DFT results

Formula	Space group	Case	Method	Remark	Result
BaCaGe	Pnma	p-type carriers	r²SCAN + SOC	The undoped crystal's own electrons and holes change the coefficient by 10 μV/K or more up to 10¹⁹ per cm³ at 600 K and up to 10²⁰ at 900 K, and the second set's often at heavier doping and lower temperature too. Those values, of which some even have their sign reversed, hang on the gap, and on giving electrons and holes the same relaxation time. r2SCAN usually makes a gap too narrow. HSE06 gives these bands a gap of 0.68 eV	maximum PF/τ at 300 K 7.1 ×10¹⁰ W/(m K² s); maximum PF/τ at 600 K 15 ×10¹⁰ W/(m K² s); maximum PF/τ at 900 K 23 ×10¹⁰ W/(m K² s)
Ba2LaWO6	C2/m	-	r²SCAN+U	-	rms vibrational amplitude of barium along a single axis at T = 298 K 0.105 Å; rms vibrational amplitude of lanthanum along a single axis at T = 298 K 0.079 Å; rms vibrational amplitude of tungsten along a single axis at T = 298 K 0.068 Å; rms vibrational amplitude of oxygen along a single axis at T = 298 K 0.121 Å
Sr3VO6	Cmc2_1	-	DFT (r2SCAN)	-	per cent change in a-axis length for a unit-cell volume change of 1 per cent 0.33; percentage b-axis strain at 1% volumetric strain 0.50; percent change in lattice parameter c per 1% change in volume 0.17
ZrCuSiAs	P4/nmm	-	DFT (r2SCAN)	-	ħΩ_p 3.3 eV; root mean square electron velocity on the Fermi surface 0.68 ×10⁶ m/s; ω_log 26 meV; Allen–Dynes root-mean-square phonon frequency ω2 29 meV; Eliashberg function moment 2∫ω α²F(ω) dω 150 meV²; λ-weighted median phonon energy 29 meV